Q: What does r²SCAN+rVV10 give for a shorted MIM structure with TiN(001) plates and a (001)-oriented P4mm KNbO₃ insulator (17 cation planes thick, ending in NbO2, rock-salt TiN strained to fit the film, abrupt single-domain model, at the interface that the polarization points toward) (remark: not checked against measurements; the electrode is strained by up to 6.0%)?
A: The d_int (last cation plane of the film to first plane of the electrode) is 2.16 Å, the vertical buckling in the electrode's terminating layer at the interface is 0.20 Å, the electrode Bader charge (half nearest the interface) is 2.07 e/nm², the average atoms-in-molecules (AIM) charge q(O) of the film's outermost oxygen is -1.28 e and the maximum protrusion of film oxygen beyond the film's outermost cations is 0.03 Å.